First-principles data

SnCd$_3$Se$_4$ in I$\bar{4}$2m, No. 121 was studied in DFT (r2SCAN), where its lowest optical phonon at the zone centre (negative if imaginary) equals 32.42 cm⁻¹, its mean electronic relative permittivity equals 7.204 and its long-wavelength refractive index (mean over directions) equals 2.684.